How well do first-principles methods describe Ba(N3)2 (P21/m)?

### Formation energy
| source | value | notes |
|---|---|---|
| DFT-r2SCAN | -0.235 eV/atom | calculated |
| vdW-DF | -0.334 eV/atom | calculated |
| SCAN+rVV10 | -0.322 eV/atom | calculated |
| B3LYP | -0.071 eV/atom | calculated |
| PBE+D3 | -0.245 eV/atom | calculated |
| r²SCAN+SOC | -0.236 eV/atom | calculated |
| PBE0 | -0.108 eV/atom | calculated |
| DFT-HSE06 | -0.104 eV/atom | calculated |
| DFT-PBE | -0.161 eV/atom | calculated |
| r²SCAN+rVV10 | -0.292 eV/atom | calculated |
| HSE06+D3 | -0.191 eV/atom | calculated |
| PET-OMat-S (machine-learned potential) | -0.29 eV/atom | calculated |
| DFT-PBEsol | -0.27 eV/atom | calculated |
| DFT (LDA) | -0.471 eV/atom | calculated |
| measured | -5.3 kcal/mol, or -0.0328 eV/atom | formation enthalpy |
| measured | -22.2 kJ/mol, or -0.0329 eV/atom | formation enthalpy, 298 K |
| measured | -22.3 kJ/mol, or -0.033 eV/atom | formation enthalpy, monoclinic, 298 K |
| measured | -22 kJ/mol, or -0.0326 eV/atom | formation enthalpy |